Simulation summary

CuKBr2 [Cmcm] by r²SCAN+rVV10 -> mean Bader basin volume V_Bader of K 21.1 Å3, mean Bader basin volume V_Bader of Cu 16.0 Å3, mean Bader basin volume V_Bader of Br 36.2 Å3
AlPdTi2 [Cmmm] by r²SCAN -> mean Bader basin volume V_Bader of Ti 11.8 Å3, mean Bader basin volume V_Bader of Pd 22.4 Å3, mean Bader basin volume V_Bader of Al 17.2 Å3
CuMnLa2N [P4/mmm] by r²SCAN -> mean Bader basin volume V_Bader of La 23.1 Å3, mean Bader basin volume V_Bader of Mn 18.4 Å3, mean Bader basin volume V_Bader of Cu 26.1 Å3, mean Bader basin volume V_Bader of N 12.9 Å3
Zr2P3O12 [Pbcn] by r²SCAN -> mean Bader basin volume V_Bader of Zr 10.0 Å3, mean Bader basin volume V_Bader of P 2.8 Å3, mean Bader basin volume V_Bader of O 17.6 Å3
Al7Pd5Y [Imm2] by r²SCAN -> mean Bader basin volume V_Bader of Y 15.6 Å3, mean Bader basin volume V_Bader of Pd 23.8 Å3, mean Bader basin volume V_Bader of Al 10.7 Å3
PuPbCsCl6 [C2] by r²SCAN+U -> mean Bader basin volume V_Bader of Cs 40.5 Å3, mean Bader basin volume V_Bader of Pb 24.7 Å3, mean Bader basin volume V_Bader of Pu 20.7 Å3, mean Bader basin volume V_Bader of Cl 36.3 Å3
YLaTe2 [R-3m] by r²SCAN+rVV10 -> mean Bader basin volume V_Bader of La 24.9 Å3, mean Bader basin volume V_Bader of Y 17.2 Å3, mean Bader basin volume V_Bader of Te 41.4 Å3
VAsO4 [P21/c] by r²SCAN -> mean Bader basin volume V_Bader of V 8.5 Å3, mean Bader basin volume V_Bader of As 7.4 Å3, mean Bader basin volume V_Bader of O 13.4 Å3
Ni2SrTeO6 [R3] by r²SCAN+U -> mean Bader basin volume V_Bader of Sr 15.2 Å3, mean Bader basin volume V_Bader of Ni 9.6 Å3, mean Bader basin volume V_Bader of Te 8.6 Å3, mean Bader basin volume V_Bader of O 12.5 Å3
V3Ti2KO12 [R-3c] by r²SCAN -> mean Bader basin volume V_Bader of K 21.2 Å3, mean Bader basin volume V_Bader of Ti 6.8 Å3, mean Bader basin volume V_Bader of V 7.7 Å3, mean Bader basin volume V_Bader of O 17.0 Å3
Y2In3Al3 [Pmmm] by r²SCAN -> mean Bader basin volume V_Bader of Y 16.4 Å3, mean Bader basin volume V_Bader of In 26.0 Å3, mean Bader basin volume V_Bader of Al 21.2 Å3
Ga5RuMg4 [I4mm] by r²SCAN -> mean Bader basin volume V_Bader of Mg 10.0 Å3, mean Bader basin volume V_Bader of Ru 22.8 Å3, mean Bader basin volume V_Bader of Ga 25.8 Å3